Formula; Space group; Case; Method; EA [eV]
(001) orthorhombic SrMg2O3 surface; Immm; terminated by SrO over Mg, from the bulk band edges; DFT-HSE06; -0.26